Q: What does PBEsol, static, by perturbation theory give for PbCO₃ (R3m)?
A: The powder's static d is 7.47 pm/V and the largest static d for like polarisations is 11.13 pm/V.

Q: What does r²SCAN, static, by perturbation theory give for LiSi₂N₃ (Cmc2₁)?
A: The powder's static d is 0.97 pm/V and the static d for like polarisations in the best direction is 1.52 pm/V.

Q: What does r²SCAN, static, by perturbation theory give for Be₂LiH₃I₂ (P321)?
A: The powder's static d is 0.16 pm/V and the largest static d for like polarisations is 0.23 pm/V.

Task: estimate the r²SCAN, static, by perturbation theory result for VLiCs₂O₄ (Cmc2₁).
Answer: powder's static d 1.95 pm/V and largest static d for like polarisations 3.06 pm/V

Q: What does r²SCAN, static, by perturbation theory give for AlSeO₃F (P3)?
A: The powder's static d is 1.12 pm/V and the static d for like polarisations in the best direction is 1.86 pm/V.

Task: estimate the r²SCAN, static, by perturbation theory result for 15R-ZnS.
Answer: powder's static d 5.98 pm/V and static d for like polarisations in the best direction 11.46 pm/V

Q: What does PBE, static, by perturbation theory give for NbSCl (R3m)?
A: The powder's static d is 194.86 pm/V and the largest static d for like polarisations is 294.31 pm/V.

Task: estimate the r²SCAN, static, by perturbation theory result for VMoO5(OH) (P1).
Answer: powder's static d 31.85 pm/V and static d for like polarisations in the best direction 47.16 pm/V